DFT results

formula; space group; theory; result
C6H16In2N2Se5; C2/c; r2SCAN+rVV10; "quadrupole coupling size (In) 77.8 MHz; highest NQR line (In) 12.7 MHz"
CaMg2Pt2; I4/mmm; DFT-r2SCAN; "quadrupole coupling size (Mg) 0.761 MHz; highest NQR line (Mg) 0.228 MHz"
AcMn3Ga4O12; Im-3; r2SCAN+U; "quadrupole coupling size (Ga) 1.82 MHz; highest NQR line (Ga) 0.909 MHz; field gradient Vzz (Ac) 0.00 ×10²¹ V/m²; field gradient Vzz (O) -7.07 ×10²¹ V/m²; field gradient's asymmetry (O) 0.22; quadrupole coupling size (O) 4.37 MHz"
MgRuNbO6; P42nm; DFT-r2SCAN; "quadrupole coupling size (Ru) 17.0 MHz; highest NQR line (Ru) 4.68 MHz; field gradient Vzz (Nb) -2.24 ×10²¹ V/m²; field gradient's asymmetry (Nb) 0.57; quadrupole coupling size (Nb) 17.3 MHz; highest NQR line (Nb) 2.81 MHz"
Mg2Rh5ZnP2; P4/mbm; DFT-r2SCAN; "quadrupole coupling size (Zn) 2.76 MHz; highest NQR line (Zn) 0.828 MHz; field gradient Vzz (P) -2.80 ×10²¹ V/m²; field gradient's asymmetry (P) 0.45"
Cs2LiGaF6; P-3m1; DFT-r2SCAN; "quadrupole coupling size (Li) 0.107 MHz; highest NQR line (Li) 0.054 MHz; field gradient Vzz (Ga) -1.90 ×10²¹ V/m²; field gradient's asymmetry (Ga) 0.00; quadrupole coupling size (Ga) 7.86 MHz; highest NQR line (Ga) 3.93 MHz"
Zn2Mn(PO4)2; P21/c; r2SCAN+U; "quadrupole coupling size (Mn) 41.9 MHz; highest NQR line (Mn) 12.2 MHz; field gradient Vzz (P) -1.36 ×10²¹ V/m²; field gradient's asymmetry (P) 0.56"
Mg14NiCoO16; Pmmm; r2SCAN+U; "quadrupole coupling size (Co) 110 MHz; highest NQR line (Co) 23.5 MHz"
Y4Ti2Nb2O15; Imm2; DFT-r2SCAN; "quadrupole coupling size (Nb) 37.0 MHz; highest NQR line (Nb) 5.74 MHz"
LaScRhSi2; I-4m2; DFT-r2SCAN; "quadrupole coupling size (Sc) 7.02 MHz; highest NQR line (Sc) 1.50 MHz; field gradient Vzz (Rh) 0.96 ×10²¹ V/m²; field gradient's asymmetry (Rh) 0.00; field gradient Vzz (Si) -3.92 ×10²¹ V/m²; field gradient's asymmetry (Si) 0.24"
Ca2Mn2C2N; C2/m; DFT-r2SCAN; "quadrupole coupling size (Mn) 32.4 MHz; highest NQR line (Mn) 9.53 MHz; field gradient Vzz (C) -1.24 ×10²¹ V/m²; field gradient's asymmetry (C) 0.93; field gradient Vzz (N) -1.10 ×10²¹ V/m²; field gradient's asymmetry (N) 0.69"
LaMg2MnN4; Pmn21; DFT-r2SCAN; "quadrupole coupling size (Mg) 4.63 MHz; highest NQR line (Mg) 1.28 MHz; field gradient Vzz (Mn) -1.97 ×10²¹ V/m²; field gradient's asymmetry (Mn) 0.12; quadrupole coupling size (Mn) 15.7 MHz; highest NQR line (Mn) 4.69 MHz"